Simulation summary

- incorporated water (one molecule, as H2O or two hydroxyls) in InGaZnO4 glass cooled at 3 K ps⁻¹, charge 0, as two hydroxyls, with O bonded to Ga at 1.91 Å, Zn at 2.01 Å, Zn at 2.09 Å, and O bonded to Ga at 2.01 Å, In at 2.26 Å: r2SCAN (remark: a learned potential made the glass) highest defect-mode frequency in the harmonic, fixed-host approximation 3657 1/cm, average Bader effective charge of the O in question -1.29 e